With HSE, we obtain for a (010)-oriented intermetallic Sc2IrCoGa4 surface [Amm2] (8.1 Å thick layer) a WF of 4.41 eV.
Calculations on intermetallic CaCo4Sn6 [I-42m] with PET-OMat-S (machine-learned potential) yield a formation energy from the elements of -0.22 eV/atom.
Calculations on neutral palladium on the gallium site in intermetallic Y2PdGa [Fm-3m] (pure-element reservoirs, 32-atom supercell) with r²SCAN+SOC yield an energy of formation of -0.62 eV.
With r²SCAN, we obtain for Al substituting for Pb in Sr2CaPbS4 [P2/m] (16.7% Al) a total spin magnetic moment of the cell of 1 Bohr magnetons and a max. atomic spin moment ms of 0.443 Bohr magnetons.
With HSE, we obtain for Sr2CaAu [Pnma] a DOS within ~0.4 eV of EF of 0.732 states/eV per atom.
With HSE, we obtain for CPb3 [Pmmn] a DOS within ~0.4 eV of EF of 0.362 states/eV per atom.
Calculations on neutral copper in an interstitial position in Ge7C [Imm2] (C-rich case, periodic cell with 32 atoms) with GGA-PBEsol yield an energy of formation of 0.72 eV.
Calculations on a neutral strontium vacancy in intermetallic SrHfIr2Al [I-4m2] (25-atom simulation cell) with r²SCAN yield a mean outward relaxation of the nearest neighbours around the defect of -0.007 Å and a displacement d_max of the most displaced host atom of 0.102 Å.
With HSE, we obtain for a silicon dopant on a bismuth site (3-fold site) in HP-Bi2O3 [P31c] (1 of 16 replaced) a calculated occupied-unoccupied gap of 0.000 eV.
Calculations on Sr2Ag4In3Al [P-4m2] with r²SCAN yield a lattice constant a of 4.610 Å and a c of 11.56 Å.
Calculations on the zirconium vanadium tin selenide ZrV2SnSe8 [C2] with r²SCAN+D3(BJ) yield a magnetic moment per atom of 0.18 μB/atom.
Calculations on a (001) slab of lead cadmium sulfide Pb4CdS5 [Immm] (10.3 Å thick layer) with r²SCAN yield an E_vac − E_CBM of 4.27 eV.
Calculations on a (10-10)-oriented film of yttrium gallium arsenide Y6GaAs2 (~14 Å thick, indexed on the ordered crystal's axes) with GGA-PBEsol yield a lattice constant a of 4.144 Å, a b-axis lattice constant of 7.826 Å, a mean nearest-neighbour distance of 2.907 Å and a vertical distance between the top and bottom atoms of 11.83 Å.
Calculations on intermetallic Mg2RuGa3 [R-3m] with r²SCAN yield a lattice constant a of 5.235 Å and a c of 12.43 Å.
Calculations on the barium tin oxide Ba2Sn3O8 [C2/m] with r²SCAN yield a Ba–neighbour distance averaged over the 6 closest atoms of 2.697 Å.
With r²SCAN, we obtain for Ga substituting for Al in LuAuAl [P31m] (1 in 9) a substitution energy E_sub of 0.09 eV.
Calculations on neutral selenium on the platinum site (site 3 of 4) in ordered PtSe1.5Te0.5 [P3m1] (pure-element reservoirs, 36-atom supercell) with HSE06+D3(BJ) (remark: doubtful: it includes the strain energy of another functional's geometry) yield an energy of formation of 1.83 eV.
Calculations on a neutral niobium vacancy in strontium calcium niobium oxide Sr2CaNbO6 [P2_1/c] (40-atom simulation cell) with HSE yield a DOS within ~0.4 eV of EF of 0.103 states/eV per atom.
With r²SCAN, we obtain for a phosphorus dopant on a selenium site (site 2 of 2) in LaLuCu2O2Se2 [P4mm] (1 of 8 replaced) a lattice constant a of 3.927 Å, a c of 8.771 Å, an average distance from the dopant site to its 4 nearest neighbors of 2.305 Å and a relative change in volume per atom of -0.326 %.
Calculations on the indium tin oxide InSnO2 [C2/m] with HSE yield a DOS within ~0.4 eV of EF of 0.105 states/eV per atom.
With GGA-PBEsol, we obtain for neutral aluminum on the zinc site in intermetallic Cu3ZnAl2 [Imma] (pure-element reservoirs, 24-atom supercell) an energy of formation of 0.07 eV.
Calculations on the cesium beryllium arsenide Cs4BeAs2 [R-3m] with PET-OMAD-S (machine-learned potential) yield a modulus of rigidity (Hill average) of 5.61 GPa, a Hill-averaged Young's modulus of 14.86 GPa, a C11 of 22.77 GPa, a C12 of 11.83 GPa, a C13 of 7.06 GPa and a C33 of 30.05 GPa.
With r²SCAN+SOC, we obtain for the (010) surface of Ag3SeF2 [Immm] (10.3 Å film) a specific surface energy of 0.34 J/m^2.
With GGA-PBEsol, we obtain for ordered Hf2.5Zr0.5Se4 [P1] a DOS within ~0.4 eV of EF of 0.485 states/eV per atom and an excess enthalpy over a mechanical mixture of C2/m Zr3Se4 and C2/m Hf3Se4 of -2.799 meV atom⁻¹.
Calculations on a neutral nickel vacancy in intermetallic TiNiZnIn [F-43m] (pure-element reservoirs, 32-atom supercell) with GAM (remark: doubtful: it includes the strain energy of another functional's geometry) yield an energy of formation of 2.22 eV.
With PET-OMat-S (machine-learned potential), we obtain for KNa2P [Fm-3m] (remark: without LO-TO splitting) a highest-frequency Γ mode without LO–TO splitting of 161 cm-1.
With r²SCAN+SOC, we obtain for Sr2Cu4AlGe3 [P-4m2] a DOS within ~0.4 eV of EF of 0.399 states/eV per atom.
Calculations on the iron silver germanide Fe5AgGe2 [R3m] (near configuration) with HSE (remark: doubtful: it includes the strain energy of another functional's geometry) yield an energy change ΔE on forming the pair from isolated defects of 0.769 eV.
Calculations on Co2NiCu2 [R-3m] with PET-OMat-S (machine-learned potential) yield a formation energy from the elements of 0.06 eV/atom.
With HSE, we obtain for a neutral palladium vacancy (next to 6 Ag, 2 Mg and 4 Pd) in intermetallic MgPd6Ag5 [C2/m] (pure-element reservoirs, 36-atom supercell) (remark: doubtful: it includes the strain energy of another functional's geometry) an energy of formation of 1.20 eV.
Calculations on Cd4ZnSTe4 [Cm] with LDA yield a calculated occupied-unoccupied gap of 0.142 eV and a calculated maximum bandgap in the neighbourhood of the Fermi energy of 0.249 eV.
Calculations on ordered GaSe0.75S0.25 [Cm] with PET-OMat-S+D3(BJ) (machine-learned potential) yield a formation energy from the elements of -0.59 eV/atom.